{"compound": "GeSi4C", "space_group": "Cm, #8", "system": "(010) face, 3.6 Å thin film", "method": "PET-MAD-S 1.6 (machine-learned potential)", "surface energy [J/m2]": 1.08}
{"compound": "MoWGe2Si2", "space_group": "Cmmm, #65", "system": "(010) face, 16.2 Å thin film", "method": "PET-OMAD-S (machine-learned potential)", "surface energy [J/m2]": 1.88}
{"compound": "ordered W0.5Mo0.5Si2", "space_group": "Cmme, #67", "system": "(110) face, 7.8 Å thin film", "method": "DFT-LDA", "remark": "doubtful: it includes the strain energy of another functional's geometry", "surface energy [J/m2]": 2.85}
{"compound": "Ta2O5", "space_group": "Cmmm, #65", "system": "(010) face, 6.6 Å thin film", "method": "SCAN", "remark": "doubtful: it includes the strain energy of another functional's geometry", "surface energy [J/m2]": 0.84}
{"compound": "IrNbSi", "space_group": "Pnma, #62", "system": "(001) face, 10.9 Å thin film", "method": "DFT (PBEsol)", "surface energy [J/m2]": 3.13}
{"compound": "Ba5P4", "space_group": "Pnma", "system": "(100) surface, 8.3 Å film", "method": "CHGNet 0.3.0+D3(BJ) (machine-learned potential)", "remark": "doubtful", "surface energy [J/m2]": 0.33}
{"compound": "In2NP", "space_group": "P3m1, #156", "system": "(11-20) face, 5.8 Å thin film", "method": "MACE-MPA-0+D3(BJ) (machine-learned potential)", "surface energy [J/m2]": 0.82}
{"compound": "AlRu2Ti", "space_group": "P4/mmm, #123", "system": "(110) face, 4.3 Å thin film", "method": "PET-OMAD-S (machine-learned potential)", "surface energy [J/m2]": 2.47}